DFT results

[r2SCAN molecular dynamics] HCl-modified hydroxylated m-HfO2(-111) (2.3 terminal + 2.3 bridging OH/nm², plus 0.8 HCl/nm²), recoil ejection of HfCl from the surface, whole HfCl group kicked along the outward surface normal, 6 Hf–O bonds to the surface, group's Hf atom 2.41 Å below the topmost atom, 1.31 nm² cell, 0 K (remark: not checked against measurements; may be off, as the trajectory didn't conserve energy well): outward kinetic energy left to the HfClO(OH) once it has escaped (estimated after a recoil of 14.87 eV) = 0.27 eV